crystal & space group & case & functional & result \\
\hline
SnTe & Pnma & -3% biaxial strain in the (100) plane, other dimensions held & r²SCAN+rVV10 & frequency of the lowest Γ-point optical mode (negative values denote imaginary frequencies) 21.71 1/cm \\
Al1 Cs1 H2 & Cmcm & - & PET-OMat-S (machine-learned potential) & frequency of the lowest Γ-point optical mode (negative values denote imaginary frequencies) 50.64 1/cm \\
Be1 Hg3 Te4 & P-4m2 & - & PBEsol+D3(BJ) & frequency of the lowest Γ-point optical mode (negative values denote imaginary frequencies) 10.20 1/cm \\
Zr4S5Se3 & Pm & - & rVV10 & frequency of the lowest Γ-point optical mode (negative values denote imaginary frequencies) 26.56 1/cm \\
2H-TaS$_2$ & - & -1.5% (0001) biaxial strain & rev-vdW-DF2 & frequency of the lowest Γ-point optical mode (negative values denote imaginary frequencies) 28.99 1/cm \\
Mg1 Pb2 S4 Sn1 & P2/m & constrained to the Pb$_2$MgSnSe$_4$ lattice & r2SCAN meta-GGA & frequency of the lowest Γ-point optical mode (negative values denote imaginary frequencies) -92.12 1/cm \\
sanmartinite (ZnWO$_4$) & - & [010] axis strained uniaxially by -2% & DFT (PBEsol) & frequency of the lowest Γ-point optical mode (negative values denote imaginary frequencies) 89.62 1/cm \\
AuIn2 & Fm-3m & -1.6% uniaxial strain along [111] & AM05 & frequency of the lowest Γ-point optical mode (negative values denote imaginary frequencies) 120.9 1/cm \\
Hf1 Pt1 S4 & P-3m1 & -1% (0001) biaxial strain & SevenNet-0+D3(BJ) (machine-learned potential) & frequency of the lowest Γ-point optical mode (negative values denote imaginary frequencies) 25.53 1/cm \\
Sc4SbS4 & I4/m & - & DFT (PBEsol) & frequency of the lowest Γ-point optical mode (negative values denote imaginary frequencies) 64.00 1/cm; ρ$_{ab}$ (phonon-limited, 300 K) 47.71 μΩ-cm; c-axis resistivity due to electron-phonon scattering at room temperature 29.12 μΩ-cm; λ 0.258; electronic MFP λ$_e$ (T = 300 K) 8.118 nm \\
NaTaOCl4 & C2 & -2.4% biaxial strain in the (100) plane, other dimensions held & rVV10 & frequency of the lowest Γ-point optical mode (negative values denote imaginary frequencies) 30.19 1/cm \\
Be2 Cd3 Se2 Te3 & Imm2 & under 2 GPa & r2SCAN meta-GGA & frequency of the lowest Γ-point optical mode (negative values denote imaginary frequencies) 21.96 1/cm; one-third of the trace of the high-frequency dielectric tensor 6.969; mean long-wavelength refractive index 2.640 \\